Computed values

## Si(110) covered with hydrogen except at the reacting site, band of the Ge-H stretch of GeH bonded to Ge and two Si (one mode per cell) at the reacting site after the step Si2H6(g) → Si2H5* + H* (at two bonded surface atoms (bare Ge and bare Ge)), 1.3 nm² supercell
DFT (PBEsol) results
remark: not checked against measurements; the product may have lower forms
absolute IR intensity A per cell (E-field perpendicular to the surface): 8.0 km/mol

## α-cristobalite SiO2(101) with 4.9 single silanols per nm², band of the antisymmetric In-C stretch of CH3 bonded to In (one mode per cell) at the reacting site after the step O-H* + InMe3 → O-InMe2* + CH4, 1.6 nm² cell
r2SCAN+rVV10 results
remark: not checked against measurements; the product may have lower forms
absolute IR intensity A per cell (E-field perpendicular to the surface): 0.5 km/mol

## β-Si3N4(0001) with surface densities of 6.0 nm⁻² for NH2 and 6.0 nm⁻² for NH, band of the symmetric N-H stretch of hydrogen-bonded NH2 bonded to Si (one mode per cell) at the reacting site before the step N-MoCl4* + NH3 → N-MoCl3(NH2)* + HCl (earlier: MoCl5 binds at N-H and loses Cl as HCl; one surface proton had also moved), 1.5 nm² supercell
DFT (PBEsol) results
remark: not checked against measurements
absolute IR intensity A per cell (E-field perpendicular to the surface): 5.0 km/mol